Calculated properties

Within PBEsol, S substituting for O in zircon-type ScVO4 [I41/amd] (1 in 24) is found to have an energy of substitution of 3.97 eV.

the monoclinic Co4Rh2Ir (100) surface [C2/m] (12.7-Å-thick slab) was studied in HSE06, where its density of states N(E) averaged over approximately EF ± 0.2 eV equals 0.403 states/eV per atom, its degree of spin polarisation around EF equals -29.08 % and its largest atomic spin magnetic moment equals 2.335 μB.

the tetragonal InY2La (100) surface [I-4m2] (4.8-Å-thick slab) was studied in r2SCAN+SOC, where its density of states N(E) averaged over approximately EF ± 0.2 eV equals 1.332 states/eV per atom.

the tetragonal NiPd4Fe4 (001) surface [I4/mmm] (5.4-Å-thick slab) was studied in r²SCAN, where its surface energy per unit area equals 1.99 J/m^2.

the cubic CoMoTaTi (110) surface [F-43m] (6.5-Å-thick slab) was studied in PBEsol, where its surface energy per unit area equals 2.79 J/m^2.

the orthorhombic Ru2BaGe2 (010) surface [Fddd] (10.5-Å-thick slab) was studied in HSE06, where its density of states N(E) averaged over approximately EF ± 0.2 eV equals 0.377 states/eV per atom.

The (11-20) surface of CsZnAs [P-6m2] (6.3 Å film) was studied in r2SCAN+SOC, where its surface energy per unit area equals 0.35 J/m^2.

Within HSE06, the tetragonal GaPdLa2 (110) surface [P4/mmm] (10.3-Å-thick slab) (remark: doubtful: it includes the strain energy of another functional's geometry) is found to have a surface energy per unit area of 0.79 J/m^2.